Mn6RuPd (P-6m2), +1.5% biaxial strain in the (0001) plane by GGA-PBEsol => strain perpendicular to the (0001) plane -0.950 %
R8 Si (R-3), +1% biaxial strain in the (0001) plane by GGA-PBE => strain perpendicular to the (0001) plane -0.535 %
WSeTe (No. 187), (0001)-plane biaxial strain: +3% by PBE+D3(BJ) => strain perpendicular to the (0001) plane -1.200 %
ScGe<sub>2</sub>SbTe<sub>5</sub> (No. 156), (0001)-plane biaxial strain: -1% by rev-vdW-DF2 => strain perpendicular to the (0001) plane 0.775 %
ZrHfAl<sub>4</sub>C<sub>5</sub> (No. 160), (0001)-plane biaxial strain: +1.5% by r²SCAN => strain perpendicular to the (0001) plane -0.577 %
trigonal Te (P3121), -0.75% biaxial strain in the (0001) plane by PBE+D3(BJ) => strain perpendicular to the (0001) plane 0.575 %
zinc monosulfide (No. 186), (0001)-plane biaxial strain: +0.8% by r²SCAN => strain perpendicular to the (0001) plane -0.444 %
Ru<sub>9</sub>Mo (No. 187), (0001)-plane biaxial strain: -1.5% by r²SCAN => strain perpendicular to the (0001) plane 0.873 %